{"compound": "RhPdAs", "space_group": "P4/nmm", "system": "+0.8% uniaxial strain along [100]", "method": "DFT (r2SCAN)", "calculated VBM–CBM gap [eV]": 0.00}
{"compound": "indium gallium arsenide (InGaAs2)", "space_group": "P3m1, no. 156", "system": "+1.6% (10-10) biaxial strain", "method": "hybrid DFT (HSE06)", "calculated VBM–CBM gap [eV]": 0.25, "observed": "Ga0.5In0.5As (alloy): band gap = 0.8 eV (polycrystal, 100 K, direct, n = 5e16 to 2.5e18 cm-3, photoconductivity)"}
{"compound": "zirconium palladium silicide (ZrPdSi)", "space_group": "Pnma, no. 62", "system": "+4.5% biaxial strain in (001), no Poisson relaxation", "method": "HISS", "calculated VBM–CBM gap [eV]": 0.00}
{"compound": "W", "space_group": "Fd-3m, no. 227", "system": "+2.25% biaxial strain in (001), no Poisson relaxation", "method": "MN12-SX", "calculated VBM–CBM gap [eV]": 0.00, "observed": "unstrained W (Im-3m): band gap = 0 eV (a metal, no gap)"}